Calculated properties

Crystal	Space group	Functional	Elastic constant C11 [GPa]	Elastic constant C12 [GPa]	Elastic constant C44 [GPa]
CoRuAl	F-43m, #216	SevenNet-0 (machine-learned potential)	121.0	97.36	-42.98